r²SCAN gives V$_4$AlC$_2$Sb (space group P-6m2) a V/N of 13 A^3/atom.
r²SCAN predicts that Ti$_2$Pt$_9$Sb (space group P4/mmm) has a V/N of 16 A^3/atom.